B6 Mn2 O11 (P4bm) by r2SCAN+U => formation energy per atom -2.44 eV atom⁻¹
Cu1 S4 Ta2 Tl1 (R3m) by r2SCAN+rVV10 => formation energy per atom -0.98 eV atom⁻¹
K1 Li1 O7 S2 (C2) by r2SCAN => formation energy per atom -1.77 eV atom⁻¹
MnCoGe (Pnma) by PBE => formation energy per atom -0.17 eV atom⁻¹
GdZnIn (P63mc) by r2SCAN => formation energy per atom -0.56 eV atom⁻¹
Co3Sc2F15 (Pmm2) by r2SCAN+U => formation energy per atom -2.96 eV atom⁻¹
Pb1 Rh3 Tl2 (P6̄m2) by r2SCAN => formation energy per atom -0.07 eV atom⁻¹
Fr1 I3 Pb1 (Pnma) by r2SCAN+rVV10 => formation energy per atom -1.17 eV atom⁻¹
C9 Mo4 Ti3 W2 (R3̄m) by r2SCAN => formation energy per atom -0.47 eV atom⁻¹
Bi1 K1 O2 (R3̄m) by r2SCAN+rVV10 => formation energy per atom -1.43 eV atom⁻¹
B3 F1 O4 (Ama2) by r2SCAN => formation energy per atom -2.56 eV atom⁻¹
Cs1 I6 Rb1 Sn1 (P42₁2) by r2SCAN+rVV10 => formation energy per atom -1.04 eV atom⁻¹
Hg1 I6 Pt2 (Pc) by r2SCAN+rVV10 => formation energy per atom -0.17 eV atom⁻¹
SrMn2F6 (C2/m) by r2SCAN+U => formation energy per atom -3.35 eV atom⁻¹
N7 Sc6 Ta3 (P3̄m1), no spin by r2SCAN => formation energy per atom -1.78 eV atom⁻¹
ZnVF4 (I41md) by r2SCAN => formation energy per atom -2.81 eV atom⁻¹
Eu2OsIr3Si4 (P-4m2) by PBE => formation energy per atom -0.89 eV atom⁻¹
RbAlW2O8 (P2) by r2SCAN => formation energy per atom -2.40 eV atom⁻¹
GdBiF6 (Amm2) by r2SCAN => formation energy per atom -3.49 eV atom⁻¹
Pd1 Pt1 S2 (Pmmm), no spin by r2SCAN => formation energy per atom -0.50 eV atom⁻¹
LiSmS2 (R-3m) by r2SCAN => formation energy per atom -2.08 eV atom⁻¹
Br6 Hf1 Mn1 (P3̄1c) by r2SCAN+U+rVV10 => formation energy per atom -1.47 eV atom⁻¹
B5 Lu1 Ta4 (Imma) by PBE => formation energy per atom -0.73 eV atom⁻¹
Cd3 Cs1 Li1 Te4 (C222) by r2SCAN+rVV10 => formation energy per atom -0.78 eV atom⁻¹